## Ba2CdHgO4 (space group Pmn21)
MACE-MPA-0 (machine-learned potential) results
lowest optical phonon at the zone centre (negative if imaginary): 29.47 cm⁻¹

## TiSiO4 (titanium orthosilicate) (space group Cmmm), under biaxial strain of +0.8% in the (010) plane
PET-OMat-S (machine-learned potential) results
lowest optical phonon at the zone centre (negative if imaginary): -40.09 cm⁻¹

## AuPd2 (space group P-3m1), constrained to the AuAg2 lattice
DFT (PBEsol) results
lowest optical phonon at the zone centre (negative if imaginary): 57.61 cm⁻¹

## Ni7Au (space group P4/mmm)
SevenNet-l3i5 (machine-learned potential) results
lowest optical phonon at the zone centre (negative if imaginary): 104.3 cm⁻¹

## ε-HfH2 (space group I4/mmm)
rev-vdW-DF2 results
lowest optical phonon at the zone centre (negative if imaginary): 1055 cm⁻¹

## NiV2 (space group Fm-3m)
SevenNet-0 (machine-learned potential) results
lowest optical phonon at the zone centre (negative if imaginary): 175.7 cm⁻¹

## AlVTe4 (space group I-4)
DFT (PBEsol) results
lowest optical phonon at the zone centre (negative if imaginary): 39.81 cm⁻¹

## GeSe, sheet, -1.5% biaxial strain in its plane
DFT (PBE) results
lowest optical phonon at the zone centre (negative if imaginary): 73.39 cm⁻¹